First-principles data

blödite-type Na<sub>2</sub>Ni(SO<sub>4</sub>)<sub>2</sub>·4H<sub>2</sub>O(010) slab, O-terminated, with O, S (out of SO), OH, O (out of SO), H, OH and Na beneath by r2SCAN+U => specific surface energy 0.57 J/m^2
vanadium dioxide (Pmma) by r2SCAN+U => E_above_hull 8 meV per atom, calculated density 4.66 g/cm3 [expt.: VO2 (monoclinic, P21/c): density = 4.65 g/cm³ (X-ray density)]
AlInCu<sub>2</sub>Te<sub>4</sub> (I-4), Mg on the Al site, at the chemical potential limit most favorable to the defect by r2SCAN+rVV10 with HSE06 band edges => energy of defect formation with the Fermi level at the gap centre -0.03 eV
AlIn<sub>3</sub>P<sub>4</sub> (P-43m), interstitial P, at the chemical potential limit most favorable to the defect by r2SCAN with HSE06 band edges => energy of defect formation with the Fermi level at the gap centre 2.84 eV